Simulation summary

- H-transfer step from adsorbed CCHCHCHC to the Ru(101̄5) surface, CCHCHCHC* → CCHCHCC* + H*: harmonic transition-state theory on r2SCAN+rVV10//rev-vdW-DF2 (remark: the same calculation in rev-vdW-DF2 missed its lab check on barriers) log10 of the forward rate constant in s⁻¹ (200 °C) 4.8, log10 of the forward rate constant in s⁻¹ (300 °C) 6.3, log10 of the forward rate constant in s⁻¹ (400 °C) 7.4, log10 of the backward rate constant in s⁻¹ (300 °C, per site at unit coverages) 6.1
- Cl-transfer step from adsorbed SiCl₂CH₃ to the Mo(110) surface, SiCl₂CH₃* → SiClCH₃* + Cl*: harmonic transition-state theory on r2SCAN+rVV10//rev-vdW-DF2 (remark: the same calculation in rev-vdW-DF2 missed its lab check on barriers; further bonds break past the saddle) log10 of the forward rate constant in s⁻¹ (200 °C) 12.6, log10 of the forward rate constant in s⁻¹ (300 °C) 12.7, log10 of the forward rate constant in s⁻¹ (400 °C) 12.7, log10 of the backward rate constant in s⁻¹ (300 °C, per site at unit coverages) 7.7